{"compound": "CdSiN2", "space_group": "No. 122", "system": "P = 6 GPa", "method": "r2SCAN", "average volume per atom [Å3/atom]": 11.5}
{"compound": "YRhAu2", "space_group": "No. 123", "method": "optB86b-vdW", "electronic DOS in a window of about ±0.2 eV centered on the Fermi energy [states/eV per atom]": 0.152, "mean Fermi speed [10⁵ m/s]": 6.372}